Simulation summary

We ran r²SCAN on MgTiIrAl (F-43m) and found that its shear elastic modulus is 80.0 GPa, its Young's modulus E is 206 GPa, its Poisson ratio (ν) is 0.29, its ρ is 8.06 g/cm3, its bulk modulus B is 161 GPa and its universal anisotropy index (5G_V/G_R + K_V/K_R − 6) is 1.6.

We ran r2SCAN+U on alpha-O₄TeV and found that its shear elastic modulus is 52.2 GPa, its Young's modulus E is 128 GPa, its Poisson ratio (ν) is 0.23, its ρ is 5.23 g/cm3, its bulk modulus B is 73.4 GPa and its universal anisotropy index (5G_V/G_R + K_V/K_R − 6) is 0.49.

We ran r2SCAN+rVV10 on Sn5PTe4 (Imm2) and found that its plasma energy ħω_p is 3.37 eV, its root mean square (RMS) electron velocity on the Fermi surface is 6.15 ×10⁵ m/s, its ρλ is 28.4 ×10⁻¹⁶ Ω m², its plasma frequency along the direction where it is lowest is 3.23 eV, its maximum Drude plasma frequency is 3.56 eV and its ρ × λ (best axis) is 25.0 ×10⁻¹⁶ Ω m².

When monoclinic Ba₂CuF₁₄Fe₂Zn (C2/c, no. 15) is calculated with r2SCAN+U shifted to the HSE06 gap, the optical absorption edge at 1 μm⁻¹ (direct transitions only) is 6.46 eV, the computed absorption edge offset above E_g is 1.88 eV, the optical absorption edge at 10 μm⁻¹ (direct transitions only) is 6.58 eV, the direct absorption coefficient at 589 nm is 0.00 per μm and the maximum theoretical PV efficiency for a 0.5-micrometer-thick absorber (direct absorption only) is 0.0 %.